Relaxed structures from a DFT study of Cu on Zn's site next to Na on Zn's site in ZnO (P63mc)

They can include metastable forms and reference structures, such as a clean host or a free molecule. Learned potentials proposed many of the starting structures, and made any amorphous part.

A periodic cell (CuNaO150Zn148, charge -1, net moment 1 μB), relaxed in DD-r2SCAN (23.1% exact exchange):
300
Lattice="16.1289 0 0 -8.0644 13.968 0 0 0 15.5288" pbc="T T T"
Zn -0.02 1.862 0.002
Zn 3.204 1.85 0.003
Zn 6.44 1.856 0
Zn 9.674 1.859 -0.001
Zn -1.62 4.656 -0.001
Zn 1.611 4.653 -0.001
Zn 8.059 4.656 -0.001
Zn -3.23 7.445 -0.001
Zn -4.849 10.227 0.002
Zn -1.617 10.245 -0.001
Cu -6.467 13.029 0.021
Zn -3.248 13.025 0.003
O -6.2 13.183 1.848
O 8.074 10.066 1.884
O 6.302 13.135 1.884
O -0.001 1.879 1.973
O 3.262 1.917 1.968
O 6.46 1.868 1.969
O 9.675 1.865 1.968
O 12.882 1.899 1.963
O -1.612 4.665 1.97
O 1.611 4.668 1.971
O 4.845 4.666 1.967
O 8.065 4.654 1.968
O 11.289 4.656 1.967
O -3.218 7.447 1.97
O 6.437 7.423 1.963
O 9.697 7.414 1.963
O 0 7.451 1.968
O 3.221 7.452 1.969
O -4.826 10.235 1.973
O -1.605 10.237 1.971
O 1.612 10.239 1.968
O 4.834 10.242 1.961
O -3.161 13.042 1.967
O 0.011 13.039 1.967
O 3.195 13.038 1.963
Zn 4.838 0.931 2.574
Zn 8.066 0.931 2.582
Zn 11.297 0.928 2.573
Zn 14.5 0.938 2.573
Zn 1.641 0.97 2.569
Zn -0.001 3.731 2.587
Zn 6.451 3.728 2.582
Zn 9.677 3.726 2.581
Zn 12.902 3.738 2.589
Zn 3.232 3.754 2.591
Zn -1.608 6.522 2.589
Zn 1.612 6.525 2.587
Zn 4.833 6.522 2.588
Zn 8.064 6.527 2.573
Zn 11.301 6.512 2.589
Zn -3.221 9.31 2.587
Zn 0.005 9.309 2.587
Zn 3.233 9.317 2.582
Zn 6.464 9.309 2.567
Zn 9.674 9.296 2.573
Zn -4.791 12.112 2.569
Zn -1.585 12.097 2.591
Zn 1.612 12.1 2.588
Zn 4.842 12.119 2.567
Na 8.113 12.135 2.552
O 1.623 0.945 4.548
O -4.823 12.109 4.548
O 4.843 0.935 4.553
O 8.065 0.932 4.557
O 11.288 0.935 4.551
O 14.511 0.944 4.555
O 0.001 3.731 4.56
O 3.228 3.737 4.564
O 6.452 3.726 4.557
O 9.677 3.726 4.556
O 12.903 3.733 4.562
O -1.61 6.521 4.561
O 1.612 6.522 4.56
O 4.835 6.518 4.561
O 8.065 6.516 4.551
O 11.297 6.515 4.562
O -3.22 9.311 4.56
O 0.002 9.311 4.56
O 3.226 9.313 4.556
O 6.45 9.306 4.55
O 9.685 9.302 4.555
O -1.602 12.103 4.564
O 1.61 12.104 4.561
O 4.832 12.109 4.55
O 8.076 12.113 4.748
Zn 0.002 1.857 5.159
Zn 3.231 1.868 5.166
Zn 6.452 1.864 5.169
Zn 9.678 1.863 5.167
Zn 12.902 1.865 5.165
Zn -1.612 4.657 5.175
Zn 1.613 4.659 5.176
Zn 4.843 4.659 5.177
Zn 8.065 4.658 5.167
Zn 11.288 4.656 5.175
Zn 9.678 7.449 5.165
Zn -3.225 7.451 5.175
Zn 0.001 7.451 5.178
Zn 3.227 7.454 5.172
Zn 6.454 7.453 5.163
Zn -4.843 10.249 5.159
Zn -1.611 10.243 5.176
Zn 1.616 10.244 5.172
Zn 4.848 10.25 5.157
Zn 8.068 10.248 5.166
Zn -6.44 13.044 5.176
Zn -3.219 13.04 5.166
Zn 0.004 13.04 5.177
Zn 3.229 13.039 5.163
Zn 6.457 13.039 5.166
O 0.002 1.869 7.136
O 3.232 1.871 7.14
O 6.452 1.863 7.143
O 9.674 1.864 7.141
O 12.897 1.871 7.14
O -1.613 4.66 7.147
O 1.614 4.66 7.148
O 4.84 4.656 7.148
O 8.063 4.654 7.141
O 11.288 4.655 7.146
O -3.223 7.449 7.147
O 3.223 7.449 7.145
O 6.449 7.442 7.138
O 9.681 7.441 7.14
O 0 7.451 7.149
O -4.833 10.243 7.136
O -1.61 10.243 7.148
O 1.61 10.243 7.145
O 4.834 10.241 7.135
O -3.216 13.04 7.14
O 0 13.039 7.148
O 3.217 13.039 7.138
O 8.066 10.219 7.16
O -6.424 13.053 7.165
O 6.431 13.051 7.16
Zn 6.448 9.308 7.748
Zn 4.833 12.105 7.748
Zn 8.067 12.108 7.694
Zn 1.616 0.941 7.757
Zn 4.837 0.931 7.758
Zn 8.063 0.933 7.761
Zn 11.289 0.932 7.752
Zn 14.515 0.94 7.75
Zn 0 3.726 7.757
Zn 3.226 3.727 7.762
Zn 6.452 3.724 7.761
Zn 9.675 3.724 7.76
Zn 12.902 3.728 7.759
Zn -1.612 6.52 7.765
Zn 1.613 6.52 7.765
Zn 4.837 6.519 7.758
Zn 8.064 6.519 7.752
Zn 11.292 6.518 7.759
Zn -3.226 9.313 7.757
Zn 0.001 9.313 7.765
Zn 3.226 9.313 7.754
Zn 9.684 9.308 7.75
Zn -4.829 12.105 7.757
Zn -1.612 12.106 7.762
Zn 1.612 12.106 7.758
O 1.613 0.939 9.728
O 4.837 0.931 9.731
O 8.061 0.932 9.733
O 11.284 0.933 9.724
O 14.513 0.942 9.723
O -0.001 3.73 9.728
O 3.224 3.725 9.734
O 6.45 3.723 9.733
O 9.675 3.724 9.731
O 12.901 3.729 9.73
O -1.613 6.519 9.736
O 1.611 6.519 9.736
O 4.834 6.516 9.729
O 8.063 6.514 9.724
O 11.292 6.516 9.73
O -3.223 9.31 9.728
O -0.001 9.312 9.736
O 3.219 9.309 9.725
O 6.444 9.305 9.721
O 9.684 9.305 9.723
O -4.833 12.103 9.728
O -1.615 12.105 9.734
O 1.608 12.105 9.729
O 4.829 12.104 9.721
O 8.066 12.107 9.692
Zn 0 1.865 10.342
Zn 9.675 1.862 10.35
Zn 12.899 1.863 10.34
Zn 8.062 4.656 10.35
Zn 11.288 4.655 10.349
Zn 6.451 7.447 10.34
Zn 9.675 7.447 10.34
Zn 3.225 7.45 10.35
Zn -4.838 10.243 10.342
Zn 1.613 10.244 10.35
Zn 4.836 10.242 10.333
Zn 8.064 10.248 10.309
Zn -6.456 13.035 10.323
Zn 3.223 13.039 10.34
Zn 6.455 13.035 10.309
Zn 3.223 1.861 10.353
Zn 6.447 1.861 10.352
Zn -1.614 4.655 10.35
Zn 1.611 4.655 10.352
Zn 4.837 4.655 10.35
Zn -0.001 7.45 10.354
Zn -3.228 7.45 10.35
Zn -1.615 10.244 10.352
Zn -3.229 13.037 10.353
Zn -0.003 13.037 10.35
O -0.001 1.867 12.307
O 3.22 1.86 12.321
O 6.444 1.859 12.322
O 9.671 1.861 12.319
O 12.893 1.866 12.308
O -1.615 4.656 12.32
O 1.61 4.656 12.321
O 4.834 4.653 12.32
O 8.06 4.652 12.319
O 11.286 4.655 12.319
O -3.228 7.449 12.32
O -0.001 7.45 12.324
O 3.224 7.449 12.319
O 6.449 7.441 12.308
O 9.674 7.44 12.308
O -4.836 10.241 12.307
O -1.615 10.242 12.321
O 1.611 10.243 12.319
O 4.832 10.24 12.299
O 8.063 10.237 12.281
O -6.452 13.038 12.296
O -3.232 13.034 12.321
O -0.005 13.036 12.32
O 3.217 13.04 12.308
O 6.445 13.04 12.281
Zn 1.602 0.923 12.944
Zn 4.829 0.926 12.945
Zn 8.059 0.93 12.94
Zn 11.288 0.93 12.937
Zn 14.513 0.93 12.913
Zn -0.003 3.72 12.942
Zn 3.221 3.72 12.942
Zn 6.447 3.722 12.94
Zn 9.674 3.724 12.939
Zn 12.9 3.722 12.938
Zn -1.616 6.517 12.94
Zn 1.613 6.517 12.941
Zn 4.838 6.518 12.938
Zn 8.061 6.519 12.937
Zn 11.286 6.519 12.938
Zn -3.232 9.313 12.942
Zn -0.002 9.314 12.941
Zn 3.228 9.314 12.939
Zn 6.451 9.313 12.912
Zn 9.674 9.311 12.913
Zn -4.852 12.101 12.944
Zn -1.62 12.105 12.942
Zn 1.612 12.107 12.938
Zn 4.838 12.106 12.912
Zn 8.057 12.102 12.899
O 4.827 0.925 14.912
O 8.058 0.931 14.908
O 11.285 0.93 14.905
O 14.506 0.95 14.871
O 1.585 0.954 14.904
O -0.006 3.735 14.91
O 3.223 3.724 14.908
O 6.448 3.721 14.908
O 9.672 3.723 14.908
O 12.898 3.727 14.905
O -1.613 6.519 14.909
O 1.613 6.519 14.91
O 4.836 6.516 14.905
O 8.06 6.515 14.905
O 11.289 6.514 14.905
O -3.221 9.303 14.91
O 0 9.313 14.91
O 3.223 9.311 14.907
O 6.436 9.304 14.87
O 9.688 9.296 14.871
O -4.833 12.071 14.904
O -1.615 12.105 14.908
O 1.609 12.106 14.905
O 4.823 12.098 14.87
O 8.052 12.099 14.852
Zn 12.903 1.858 15.527
Zn 4.835 4.655 15.526
Zn 11.286 4.654 15.526
Zn -0.001 7.45 15.525
Zn 3.228 7.451 15.526
Zn 6.45 7.46 15.526
Zn 9.673 7.453 15.527
Zn 1.615 10.246 15.526
Zn 4.848 10.249 15.519
Zn 8.065 10.238 15.504
Zn -0.004 13.035 15.526
Zn 3.234 13.032 15.526
Zn 6.446 13.041 15.504

A periodic cell (CuNaO150Zn148, net moment 2 μB), relaxed in r2SCAN:
300
Lattice="16.1778 0 0 -8.0889 14.0103 0 0 0 15.6339" pbc="T T T"
Zn -0.016 1.856 0.01
Zn 3.236 1.861 0.011
Zn 6.474 1.87 0.003
Zn 9.71 1.866 -0.001
Zn 12.946 1.864 -0.001
Zn -1.616 4.666 -0.001
Zn 1.619 4.671 0.007
Zn 8.089 4.675 -0.001
Zn -3.238 7.476 -0.001
Zn 0.001 7.473 0.001
Zn 3.235 7.473 0.001
Zn 9.704 7.478 -0.001
Zn -4.872 10.267 0.01
Zn -1.616 10.275 0.007
Zn 1.618 10.275 0.001
Cu -6.506 13.057 0.022
Zn -3.242 13.081 0.011
O -6.218 13.223 1.846
O 8.098 10.105 1.893
O 6.329 13.169 1.893
O 0.013 1.866 1.98
O 3.272 1.913 1.976
O 6.483 1.875 1.977
O 9.71 1.872 1.974
O 12.93 1.901 1.97
O -1.61 4.674 1.975
O 1.616 4.674 1.981
O 4.859 4.676 1.973
O 8.093 4.672 1.974
O 11.328 4.673 1.973
O 6.457 7.448 1.969
O 9.729 7.445 1.97
O -3.229 7.477 1.975
O -0.001 7.472 1.977
O 3.229 7.472 1.977
O -4.849 10.287 1.979
O -1.615 10.271 1.981
O 1.613 10.269 1.977
O 4.849 10.272 1.971
O -3.178 13.086 1.976
O 0.008 13.08 1.973
O 3.207 13.077 1.969
Zn 4.867 0.942 2.606
Zn 8.098 0.936 2.604
Zn 11.334 0.931 2.593
Zn 14.542 0.936 2.6
Zn 1.658 0.986 2.615
Zn 0.001 3.736 2.611
Zn 6.476 3.744 2.604
Zn 9.711 3.739 2.6
Zn 12.943 3.749 2.61
Zn 3.245 3.767 2.618
Zn -1.615 6.54 2.608
Zn 1.615 6.542 2.611
Zn 4.847 6.54 2.608
Zn 8.09 6.548 2.593
Zn 11.336 6.533 2.61
Zn -3.236 9.341 2.611
Zn 0.002 9.336 2.611
Zn 3.24 9.343 2.604
Zn 6.482 9.336 2.59
Zn 9.699 9.324 2.6
Zn -1.587 12.136 2.618
Zn 1.616 12.137 2.608
Zn -4.788 12.152 2.615
Zn 4.855 12.155 2.59
Na 8.13 12.167 2.599
O 1.631 0.94 4.58
O 4.858 0.937 4.585
O 8.09 0.935 4.583
O 11.326 0.937 4.575
O 14.559 0.943 4.582
O 0.003 3.735 4.587
O 3.237 3.742 4.593
O 6.472 3.738 4.583
O 9.709 3.738 4.579
O 12.945 3.743 4.587
O -1.617 6.539 4.585
O 1.616 6.538 4.588
O 4.85 6.536 4.585
O 8.091 6.539 4.575
O 11.331 6.538 4.587
O -3.236 9.344 4.587
O -0.002 9.339 4.588
O 3.235 9.34 4.582
O 6.472 9.336 4.577
O 9.714 9.336 4.582
O -1.612 12.141 4.593
O 1.614 12.141 4.585
O 4.849 12.146 4.577
O -4.842 12.151 4.58
O 8.103 12.151 4.791
Zn 0 1.86 5.209
Zn 3.245 1.874 5.22
Zn 6.476 1.871 5.213
Zn 9.711 1.869 5.204
Zn 12.942 1.87 5.206
Zn -1.615 4.67 5.214
Zn 1.617 4.671 5.219
Zn 4.859 4.673 5.217
Zn 8.092 4.674 5.204
Zn 11.325 4.671 5.211
Zn -3.234 7.475 5.214
Zn 0 7.473 5.216
Zn 3.236 7.475 5.21
Zn 6.473 7.474 5.201
Zn 9.708 7.472 5.206
Zn -4.86 10.279 5.209
Zn -1.617 10.274 5.219
Zn 1.62 10.274 5.21
Zn 4.861 10.279 5.196
Zn 8.089 10.276 5.217
Zn -6.462 13.082 5.246
Zn -3.226 13.082 5.22
Zn 0.005 13.08 5.217
Zn 3.238 13.077 5.201
Zn 6.473 13.076 5.217
O 0.004 1.872 7.19
O 3.241 1.874 7.196
O 6.47 1.868 7.192
O 9.705 1.87 7.184
O 12.939 1.875 7.187
O -1.616 4.673 7.192
O 1.618 4.67 7.197
O 4.854 4.668 7.194
O 8.089 4.668 7.184
O 11.324 4.67 7.189
O -3.233 7.473 7.192
O -0.001 7.472 7.194
O 3.232 7.469 7.188
O 6.468 7.464 7.182
O 9.711 7.467 7.187
O 8.09 10.249 7.215
O -4.849 10.276 7.19
O -1.618 10.275 7.197
O 1.613 10.273 7.188
O 4.849 10.272 7.181
O -6.444 13.092 7.233
O -3.228 13.079 7.196
O -0.002 13.078 7.194
O 3.226 13.078 7.182
O 6.45 13.091 7.215
Zn 1.621 0.947 7.829
Zn 4.855 0.935 7.825
Zn 8.091 0.937 7.816
Zn 11.324 0.934 7.806
Zn 14.558 0.943 7.816
Zn -0.001 3.737 7.819
Zn 3.237 3.739 7.824
Zn 6.474 3.737 7.816
Zn 9.706 3.736 7.812
Zn 12.942 3.739 7.814
Zn -1.618 6.539 7.821
Zn 1.617 6.539 7.82
Zn 4.851 6.538 7.813
Zn 8.088 6.538 7.806
Zn 11.326 6.537 7.814
Zn -3.235 9.34 7.819
Zn 0 9.34 7.82
Zn 3.234 9.34 7.807
Zn 6.464 9.333 7.808
Zn 9.713 9.335 7.816
Zn -4.841 12.139 7.829
Zn -1.615 12.142 7.824
Zn 1.616 12.141 7.813
Zn 4.843 12.14 7.808
Zn 8.086 12.141 7.762
O 1.618 0.942 9.809
O 4.851 0.933 9.807
O 8.087 0.934 9.796
O 11.32 0.936 9.786
O 14.559 0.944 9.799
O -0.001 3.738 9.799
O 3.234 3.733 9.804
O 6.47 3.735 9.796
O 9.705 3.736 9.792
O 12.942 3.74 9.794
O -1.619 6.538 9.801
O 1.615 6.536 9.798
O 4.848 6.534 9.792
O 8.088 6.534 9.786
O 11.327 6.536 9.794
O -3.235 9.339 9.799
O -0.003 9.339 9.798
O 3.226 9.335 9.786
O 6.462 9.332 9.789
O 9.715 9.335 9.799
O -4.847 12.139 9.809
O -1.622 12.143 9.804
O 1.611 12.14 9.792
O 4.841 12.139 9.789
O 8.085 12.14 9.768
Zn -0.002 1.871 10.424
Zn 3.236 1.868 10.435
Zn 6.472 1.869 10.423
Zn 9.706 1.869 10.419
Zn 12.935 1.87 10.412
Zn -1.62 4.67 10.424
Zn 1.616 4.671 10.425
Zn 4.854 4.67 10.422
Zn 8.089 4.67 10.419
Zn 11.322 4.669 10.419
Zn -3.237 7.471 10.424
Zn -0.001 7.472 10.425
Zn 3.234 7.472 10.42
Zn 6.469 7.466 10.412
Zn 9.704 7.465 10.412
Zn -4.852 10.271 10.424
Zn -1.618 10.273 10.425
Zn 1.617 10.274 10.42
Zn 4.846 10.27 10.404
Zn 8.084 10.273 10.385
Zn -6.481 13.071 10.39
Zn -3.236 13.077 10.435
Zn -0.001 13.077 10.422
Zn 3.229 13.079 10.412
Zn 6.467 13.073 10.385
O 0.007 1.865 12.408
O 3.225 1.859 12.42
O 6.467 1.866 12.403
O 9.704 1.869 12.398
O 12.934 1.871 12.39
O -1.617 4.668 12.405
O 1.615 4.668 12.405
O 4.849 4.664 12.402
O 8.087 4.668 12.398
O 11.323 4.67 12.398
O -3.237 7.475 12.405
O -0.003 7.471 12.404
O 3.232 7.47 12.398
O 6.468 7.461 12.389
O 9.705 7.464 12.39
O -4.853 10.282 12.408
O -1.621 10.273 12.405
O 1.614 10.273 12.398
O 4.843 10.269 12.38
O 8.084 10.267 12.372
O -6.481 13.071 12.38
O -3.249 13.072 12.42
O -0.008 13.076 12.402
O 3.224 13.08 12.389
O 6.462 13.076 12.372
Zn 1.61 0.913 13.018
Zn 4.855 0.935 13.033
Zn 8.089 0.935 13.027
Zn 11.321 0.933 13.025
Zn 14.55 0.932 13
Zn -0.002 3.734 13.03
Zn 3.232 3.735 13.028
Zn 6.471 3.737 13.027
Zn 9.705 3.736 13.027
Zn 12.938 3.734 13.026
Zn -1.62 6.537 13.028
Zn 1.617 6.538 13.028
Zn 4.851 6.536 13.024
Zn 8.086 6.537 13.025
Zn 11.321 6.536 13.026
Zn -3.238 9.34 13.03
Zn -0.001 9.34 13.028
Zn 3.233 9.339 13.026
Zn 6.461 9.335 12.997
Zn 9.7 9.333 13
Zn -4.876 12.146 13.018
Zn -1.62 12.14 13.028
Zn 1.615 12.142 13.024
Zn 4.843 12.137 12.997
Zn 8.07 12.132 12.978
O 1.614 0.878 15.02
O 4.847 0.931 15.012
O 8.087 0.933 15.005
O 11.327 0.931 15.001
O 14.565 0.944 14.972
O 0.008 3.717 15.013
O 3.227 3.72 15.008
O 6.469 3.736 15.005
O 9.707 3.737 15.004
O 12.946 3.737 15.002
O -1.619 6.538 15.008
O 1.615 6.533 15.007
O 4.848 6.534 15.001
O 8.087 6.543 15.001
O 11.327 6.542 15.002
O -0.006 9.341 15.007
O 3.23 9.338 15.003
O 6.458 9.34 14.968
O 9.717 9.34 14.971
O -3.249 9.358 15.012
O -1.636 12.143 15.008
O 1.611 12.141 15.001
O 4.846 12.132 14.968
O -4.905 12.167 15.02
O 8.11 12.155 14.959
Zn 4.85 4.668 15.632
Zn 11.326 4.671 15.631
Zn 6.467 7.481 15.632
Zn 4.854 10.275 15.63
Zn 8.084 10.254 15.616
Zn -0.003 13.075 15.632
Zn 3.241 13.069 15.632
Zn 6.451 13.082 15.616

A periodic cell (CuNaO150Zn148, charge -1, net moment 1 μB), relaxed in r2SCAN:
300
Lattice="16.1778 0 0 -8.0889 14.0103 0 0 0 15.6339" pbc="T T T"
Zn 3.203 1.845 0.007
Zn -0.021 1.866 0.007
Zn 6.455 1.859 0.003
Zn 9.701 1.863 0.001
Zn 12.94 1.864 0
Zn -1.625 4.67 0.002
Zn 1.616 4.666 0.002
Zn 4.846 4.666 -0.001
Zn 8.081 4.669 0.001
Zn 11.318 4.668 0
Zn -3.24 7.467 0.002
Zn -0.001 7.473 -0.001
Zn 3.238 7.474 0
Zn 9.701 7.474 0
Zn -4.867 10.258 0.007
Zn -1.623 10.276 0.002
Zn 1.62 10.277 0
Zn -3.273 13.061 0.007
Zn -0.008 13.073 -0.001
Cu -6.539 13.038 0.056
O 8.103 10.108 1.887
O -6.191 13.239 1.874
O 6.333 13.173 1.887
O 0.001 1.885 1.987
O 3.278 1.931 1.978
O 6.481 1.875 1.979
O 9.706 1.871 1.978
O 12.923 1.904 1.973
O -1.617 4.68 1.98
O 1.616 4.684 1.981
O 4.863 4.685 1.976
O 8.09 4.669 1.978
O 11.323 4.67 1.977
O 9.727 7.439 1.973
O -3.228 7.469 1.98
O 0.001 7.474 1.978
O 3.232 7.477 1.978
O 6.459 7.451 1.971
O -4.839 10.268 1.987
O -1.608 10.267 1.981
O 1.619 10.27 1.978
O 4.853 10.275 1.97
O -3.161 13.083 1.978
O 0.017 13.079 1.976
O 3.21 13.078 1.971
Zn 4.854 0.935 2.593
Zn 8.091 0.934 2.602
Zn 11.332 0.931 2.592
Zn 14.545 0.939 2.59
Zn 1.653 0.989 2.596
Zn 0 3.745 2.608
Zn 6.471 3.74 2.602
Zn 9.707 3.737 2.601
Zn 12.942 3.75 2.609
Zn 3.245 3.772 2.612
Zn -1.612 6.542 2.61
Zn 1.618 6.547 2.609
Zn 4.85 6.546 2.607
Zn 8.089 6.547 2.592
Zn 11.335 6.532 2.609
Zn -3.229 9.337 2.608
Zn 0.007 9.337 2.609
Zn 3.246 9.347 2.602
Zn 6.491 9.343 2.582
Zn 9.702 9.326 2.59
Zn -4.789 12.147 2.596
Zn -1.582 12.133 2.612
Zn 1.622 12.137 2.607
Zn 4.865 12.159 2.582
Na 8.153 12.18 2.579
O 4.859 0.938 4.58
O 8.09 0.935 4.584
O 11.323 0.938 4.577
O 14.556 0.946 4.579
O 1.629 0.951 4.579
O 0.002 3.744 4.588
O 6.471 3.738 4.584
O 9.707 3.737 4.583
O 12.943 3.745 4.589
O 3.239 3.751 4.592
O -1.614 6.541 4.589
O 1.619 6.543 4.588
O 4.852 6.54 4.588
O 8.091 6.536 4.577
O 11.331 6.536 4.589
O -3.228 9.339 4.588
O 0.004 9.34 4.588
O 3.238 9.342 4.582
O 6.474 9.337 4.573
O 9.714 9.332 4.579
O -4.834 12.145 4.579
O -1.604 12.139 4.592
O 1.618 12.141 4.588
O 4.851 12.148 4.573
O 8.104 12.152 4.779
Zn 0.001 1.864 5.197
Zn 3.245 1.877 5.206
Zn 6.473 1.87 5.208
Zn 9.708 1.869 5.205
Zn 12.942 1.87 5.202
Zn -1.616 4.672 5.213
Zn 1.618 4.675 5.215
Zn 4.859 4.676 5.215
Zn 8.09 4.673 5.205
Zn 11.323 4.67 5.213
Zn -3.234 7.474 5.213
Zn 0.002 7.474 5.216
Zn 3.238 7.478 5.21
Zn 6.475 7.478 5.199
Zn 9.708 7.472 5.202
Zn -4.857 10.278 5.197
Zn -1.614 10.274 5.215
Zn 1.623 10.275 5.21
Zn 4.866 10.282 5.191
Zn 8.094 10.28 5.205
Zn -6.455 13.086 5.216
Zn -3.224 13.081 5.206
Zn 0.007 13.08 5.215
Zn 3.242 13.078 5.199
Zn 6.478 13.079 5.205
O 0.002 1.876 7.181
O 3.244 1.877 7.186
O 6.471 1.869 7.189
O 9.703 1.869 7.186
O 12.936 1.876 7.184
O -1.618 4.674 7.192
O 1.619 4.674 7.194
O 4.855 4.67 7.194
O 8.088 4.668 7.186
O 11.322 4.669 7.191
O -3.233 7.471 7.192
O 0.001 7.473 7.195
O 3.234 7.472 7.19
O 6.468 7.465 7.181
O 9.71 7.464 7.184
O -4.847 10.273 7.181
O -1.614 10.275 7.194
O 1.616 10.274 7.19
O 4.85 10.273 7.177
O 8.091 10.25 7.205
O -6.443 13.094 7.211
O -3.224 13.08 7.186
O 0 13.079 7.194
O 3.227 13.079 7.181
O 6.451 13.092 7.205
Zn 8.093 12.145 7.749
Zn 1.621 0.947 7.811
Zn 4.852 0.934 7.818
Zn 8.088 0.936 7.817
Zn 11.324 0.935 7.807
Zn 14.559 0.944 7.806
Zn 0 3.737 7.814
Zn 3.236 3.739 7.82
Zn 6.472 3.735 7.817
Zn 9.704 3.736 7.815
Zn 12.942 3.739 7.814
Zn -1.617 6.54 7.822
Zn 1.618 6.54 7.822
Zn 4.853 6.539 7.814
Zn 8.088 6.539 7.807
Zn 11.326 6.537 7.814
Zn -3.235 9.341 7.814
Zn 0.001 9.341 7.822
Zn 3.237 9.342 7.809
Zn 6.467 9.337 7.803
Zn 9.714 9.336 7.806
Zn -4.841 12.14 7.811
Zn -1.616 12.143 7.82
Zn 1.618 12.143 7.814
Zn 4.847 12.142 7.803
O 1.617 0.943 9.788
O 4.849 0.932 9.797
O 8.084 0.934 9.796
O 11.318 0.936 9.786
O 14.557 0.946 9.786
O -0.002 3.741 9.792
O 3.233 3.734 9.799
O 6.468 3.733 9.796
O 9.703 3.735 9.794
O 12.94 3.74 9.792
O -1.618 6.539 9.8
O 1.616 6.538 9.799
O 4.848 6.534 9.792
O 8.087 6.533 9.786
O 11.326 6.535 9.792
O -3.233 9.338 9.792
O -0.002 9.34 9.799
O 3.228 9.337 9.787
O 6.462 9.332 9.782
O 9.715 9.333 9.786
O -4.847 12.138 9.788
O -1.622 12.142 9.799
O 1.611 12.141 9.792
O 4.841 12.14 9.782
O 8.088 12.143 9.753
Zn 0 1.869 10.418
Zn 3.23 1.865 10.432
Zn 6.465 1.865 10.426
Zn 9.703 1.867 10.423
Zn 12.937 1.869 10.413
Zn -1.619 4.669 10.424
Zn 1.616 4.668 10.427
Zn 4.85 4.668 10.425
Zn 8.086 4.669 10.423
Zn 11.321 4.669 10.422
Zn -3.238 7.473 10.424
Zn -0.001 7.472 10.428
Zn 3.235 7.473 10.423
Zn 6.47 7.469 10.414
Zn 9.704 7.468 10.413
Zn -4.853 10.275 10.418
Zn -1.621 10.274 10.427
Zn 1.617 10.275 10.423
Zn 4.849 10.273 10.406
Zn 8.088 10.277 10.377
Zn -6.474 13.075 10.388
Zn -3.242 13.075 10.432
Zn -0.004 13.076 10.425
Zn 3.231 13.078 10.413
Zn 6.472 13.076 10.377
O 0 1.87 12.39
O 3.223 1.86 12.407
O 6.46 1.862 12.403
O 9.698 1.866 12.399
O 12.93 1.871 12.388
O -1.62 4.669 12.401
O 1.614 4.669 12.403
O 4.846 4.665 12.401
O 8.082 4.665 12.399
O 11.319 4.668 12.399
O -3.238 7.472 12.401
O -0.002 7.472 12.405
O 3.233 7.472 12.4
O 6.467 7.462 12.388
O 9.703 7.461 12.388
O -4.853 10.275 12.39
O -1.621 10.272 12.403
O 1.615 10.273 12.4
O 4.845 10.271 12.378
O 8.086 10.263 12.355
O -6.472 13.076 12.364
O -3.25 13.07 12.407
O -0.009 13.074 12.401
O 3.224 13.079 12.388
O 6.459 13.081 12.355
Zn 1.603 0.914 13.048
Zn 4.84 0.927 13.038
Zn 8.081 0.932 13.031
Zn 11.321 0.932 13.027
Zn 14.556 0.933 13.002
Zn -0.003 3.729 13.035
Zn 3.228 3.727 13.035
Zn 6.464 3.732 13.031
Zn 9.702 3.734 13.029
Zn 12.939 3.734 13.028
Zn -1.622 6.537 13.03
Zn 1.617 6.536 13.032
Zn 4.851 6.536 13.028
Zn 8.085 6.537 13.027
Zn 11.32 6.538 13.028
Zn -3.244 9.343 13.035
Zn -0.003 9.342 13.032
Zn 3.237 9.342 13.029
Zn 6.469 9.34 13
Zn 9.703 9.338 13.002
Zn -4.879 12.141 13.048
Zn -1.63 12.142 13.035
Zn 1.614 12.143 13.028
Zn 4.852 12.142 13
Zn 8.081 12.139 12.965
O 8.08 12.138 14.922
O 1.58 0.942 15.011
O 4.837 0.926 15.012
O 8.08 0.933 15.006
O 11.318 0.933 15.002
O 14.548 0.954 14.967
O -0.007 3.744 15.01
O 3.23 3.729 15.008
O 6.465 3.73 15.006
O 9.7 3.733 15.005
O 12.936 3.739 15.003
O -1.618 6.539 15.007
O 1.618 6.538 15.009
O 4.851 6.535 15.003
O 8.084 6.534 15.002
O 11.323 6.533 15.003
O -3.233 9.331 15.01
O -0.001 9.342 15.009
O 3.234 9.34 15.005
O 6.459 9.335 14.967
O 9.717 9.321 14.967
O -4.866 12.107 15.011
O -1.627 12.142 15.008
O 1.613 12.143 15.003
O 4.842 12.136 14.967
Zn 6.47 7.484 15.632
Zn 4.863 10.281 15.626
Zn 8.094 10.272 15.603
Zn 3.244 13.071 15.632
Zn 6.471 13.083 15.603
